Simulation summary

1. monoclinic (P21/c) ZrO2 with In on 12.5% of the cation sites and Nb on 12.5% of the cation sites, stress-free, one quasi-random Zr24In4Nb4O64 cell: HSE06 on r²SCAN+rVV10 geometries (remark: not checked against measurements) energy relative to the polar Pca21 phase -47.9 meV per formula unit
2. P42/nmc tetragonal Hf₀.₅Zr₀.₅O₂, Fe on 18.8% of cation sites, compensating O vacancies on 4.69% of O sites, unstressed, disorder represented by a single Hf₁₃Zr₁₃Fe₆O₆₁ quasirandom cell: HSE06 on r²SCAN+rVV10 geometries (remark: the same calculation in r2SCAN+rVV10 missed its lab check; the tetragonal cell is distorted, and is tetragonal only on average) energy relative to the polar Pca21 phase -28.5 meV per formula unit
3. C:Hf₀.₅Zr₀.₅O₂ in the antipolar Pbca phase, 3.12 cation% C, unstressed, disorder represented by a single Zr₁₆Hf₁₅CO₆₄ quasirandom cell: r2SCAN meta-GGA (remark: not checked against measurements) energy relative to the polar Pca21 phase -9.6 meV per formula unit
4. charge-compensated Ba-doped HfO₂, space group Pbcn (No. 60), 6.25% cation-site doping, 3.12% of O sites vacant, unstressed, disorder represented by a single Hf₃₀Ba₂O₆₂ quasirandom cell: r2SCAN meta-GGA (remark: not checked against measurements) energy relative to the polar Pca21 phase 35.9 meV per formula unit